At the r²SCAN level, CaNiIO6 in P312 shows a per-atom electron population of the occupied Ni(3d) states of 8.1, a VBM-referenced center of mass of the occupied Ni 3d partial DOS of -2.67 eV, a per-atom electron population of the occupied I(5p) states of 1.4, a VBM-referenced center of mass of the occupied I 5p partial DOS of -7.25 eV, a per-atom electron population of the occupied O(2p) states of 5.0 and a VBM-referenced center of mass of the occupied O 2p partial DOS of -3.62 eV. According to r²SCAN, trigonal Os2ScK3O9 in P-3m1 has a per-atom electron population of the occupied O(2p) states of 4.9 and an occupied O 2p band centre relative to EF of -4.02 eV. According to r²SCAN, cubic AlIrRhZr in F-43m has a per-atom electron population of the occupied Zr(4d) states of 2.9, an occupied Zr 4d band centre relative to EF of -3.81 eV, a per-atom electron population of the occupied Rh(4d) states of 8.4, an occupied Rh 4d band centre relative to EF of -3.29 eV, a per-atom electron population of the occupied Ir(5d) states of 8.0 and an occupied Ir 5d band centre relative to EF of -3.61 eV. According to r²SCAN, Fe6Ga2C in P4/mmm has a per-atom electron population of the occupied Fe(3d) states of 6.7, an occupied Fe 3d band centre relative to EF of -2.72 eV, a per-atom electron population of the occupied Ga(4s) states of 1.3, an occupied Ga 4s band centre relative to EF of -7.52 eV, a per-atom electron population of the occupied Ga(4p) states of 2.7 and an occupied Ga 4p band centre relative to EF of -3.79 eV.